First-principles data

Ni substituting for Al at the (211) twin boundary in θ-CuAl2 (most favorable segregation site, 1 solute per 0.74 nm²) was studied in DFT (r2SCAN), where its shortest Ni-Al distance from the solute equals 2.47 Å, its shortest Ni-Cu distance from the solute equals 2.48 Å and its Voronoi polyhedral volume of the Ni solute atom equals 13.6 Å^3. Ni-doped Σ3 (112)[1-10] symmetric tilt grain boundary of fcc Al (most favorable segregation site, 1 solute per 0.78 nm²) was studied in DFT (r2SCAN) (remark: may depend on the cell's size), where its shortest Ni-Al distance from the solute equals 2.32 Å, its Ni solute charge from Bader analysis equals -3.82 e and its Voronoi polyhedral volume of the Ni solute atom equals 12.2 Å^3.